First-principles data

- Ca2 Sr1 Zn1 (P4mm): DFT-PBEsol direction-averaged ρλ 19.03 10⁻¹⁶ Ω m², (ρλ)_ab 19.57 10⁻¹⁶ Ω m², ρλ product along [001] 18.02 10⁻¹⁶ Ω m², Poisson's ratio (Hill) 0.238, polycrystalline P-wave velocity 3.768 km s⁻¹, vt (polycrystal) 2.210 km s⁻¹
- Ru1 Ti1 Zr1 (I4mm): DFT-PBEsol direction-averaged ρλ 9.102 10⁻¹⁶ Ω m², (ρλ)_ab 7.415 10⁻¹⁶ Ω m², ρλ product along [001] 16.71 10⁻¹⁶ Ω m², Poisson's ratio (Hill) 0.310, polycrystalline P-wave velocity 5.650 km s⁻¹, vt (polycrystal) 2.963 km s⁻¹